MgIrGe in P4/nmm, Mn_{Ir}, 1 in 8 | optPBE-vdW (remark: doubtful: it includes the strain energy of another functional's geometry) | substitution energy: 0.64 eV
In3Ga2AlAs6 in Pmm2, Ge_{Ga}, 1 in 4 | PET-OMAD-S (machine-learned potential) | substitution energy: 0.88 eV